Within PBEsol, substitutional Au (Al site) at the 1/2⟨110⟩ dislocation of 60° character in Al (#225) (b = 1/2⟨110⟩, line direction ⟨110⟩, slip plane (111), defect spacing of 8.5 Å along the line) is found to have a dNN(Au) in the bulk of 2.83 angstrom and a net charge on the gold atom from Löwdin population analysis, in the bulk of 0.76 e.
Within r²SCAN, interstitial Au in amorphous Si₂N₂O (total cell charge 0, mean over cells of the lowest-energy site) (remark: this method missed its lab check; a learned potential made the glass; charge or spin leaves the guest in some cells) is found to have a shortest Au–X distance (X = any atom) of 2.19 angstrom.